Calculated properties

HISS run on tetragonal O3PbTi (P4mm), shear strain of +2.25% between the [110] and [001] directions (remark: doubtful: the k-points may have missed a band edge, or a crossing of bands) finished: electron effective mass = 1.02 electron masses
optPBE-vdW run on CGeO4 (I-4) finished: electron effective mass = 0.64 electron masses
rVV10 run on C2H7N3O2 (P-1), P = 1 GPa finished: electron effective mass = 3.10 electron masses
DFT-PBEsol run on MgCd4S4Te (I-4m2) finished: electron effective mass = 0.12 electron masses
r²SCAN+D3(BJ) run on C5H4N2O2 (P21/m), -1% uniaxial strain along [010] (remark: doubtful) finished: electron effective mass = 2.99 electron masses
DFT (r2SCAN) run on S3Sr (P-42_1m) finished: electron effective mass = 0.65 electron masses
DFT-PBEsol run on orthorhombic BaO3Ti finished: electron effective mass = 0.68 electron masses; vs measured: BaO3Ti (P4mm): electron mass = 6.5 m_e (n-type)
TASK run on B1 AlN, -0.75% uniaxial deformation along [001] finished: electron effective mass = 0.33 electron masses
vdW-DF3-opt2 run on C12H16NiO2S8 (P-1), P = 2 GPa (remark: doubtful) finished: electron effective mass = 2.00 electron masses
DFT-PBEsol run on Ca3Ga3O14Sn2V (P321) (remark: doubtful) finished: electron effective mass = 1.48 electron masses
HSE06+D3 run on Cl2OSe (Pca2_1) finished: electron effective mass = 1.57 electron masses
DFT-PBEsol run on AgAuK2S2 (C2/m) finished: electron effective mass = 0.40 electron masses
OFR2 run on InAlN2 (P-3m1) finished: electron effective mass = 0.18 electron masses
rVV10 run on C10H10Cl4N2Pt (C2/m) finished: electron effective mass = 2.69 electron masses
optB88-vdW run on InN8ScY6 (P2/m) finished: electron effective mass = 0.24 electron masses
DFT (LDA) run on Al5As7Ga3P (Pm), at the lattice parameters of In3Al5PAs7 finished: electron effective mass = 0.05 electron masses
MVS run on SnZnTe2 (P63mc) finished: electron effective mass = 0.31 electron masses
hybrid DFT (HSE06) run on Mg3STe3Zn (R3m) finished: electron effective mass = 0.21 electron masses
DFT-PBEsol run on CsGeI6Sb (P-31c) finished: electron effective mass = 0.52 electron masses
HLE17 run on CdAs2 (I4122), -1.6% biaxial strain in the (100) plane finished: electron effective mass = 0.12 electron masses; vs measured: unstrained CdAs2 (I4122): electron mass = 0.2 m_e
HISS run on Ca2O6SnZr (Pmm2) finished: electron effective mass = 0.43 electron masses
GLLB-SC run on Al8As4GaInP6 (Pm), -0.75% equibiaxial strain in (001) (remark: doubtful) finished: electron effective mass = 0.34 electron masses
DFT (r2SCAN) run on Mg2O3Se2Zn3 (P1) finished: electron effective mass = 0.20 electron masses
HLE17 run on H2O6P2Zr (P-3m1) (remark: doubtful) finished: electron effective mass = 1.58 electron masses
DFT (LDA) run on TeI4 (I41/amd), +2.4% biaxial strain in the (001) plane, other dimensions held finished: electron effective mass = 1.41 electron masses
HSE06+D3 run on C26H34N4 (P-1), P = 3 GPa finished: electron effective mass = 1.66 electron masses
vdW-DF-cx run on BrF3K4 (Pmmm) finished: electron effective mass = 0.50 electron masses
HLE17 run on BaSrCa2S8 (P422) finished: electron effective mass = 0.65 electron masses
rev-vdW-DF2 run on h-BN (P63/mmc) finished: electron effective mass = 0.52 electron masses
mBJ run on Rb2LaInO4 (P2/m), on the lattice of Rb2LaYO4 finished: electron effective mass = 0.47 electron masses
hybrid DFT (HSE06) run on La2NbO8Ta (P2), shear strain of +0.75% between the [100] and [010] directions finished: electron effective mass = 2.57 electron masses
LAK run on ZrSnPtS6 (P3m1) finished: electron effective mass = 0.66 electron masses